Simulation summary

optB88-vdW predicts that As6 Ga1 In5 (space group P-4m2, tetragonal) (remark: without LO-TO splitting) has a highest-frequency Γ mode without LO–TO splitting of 254 cm-1.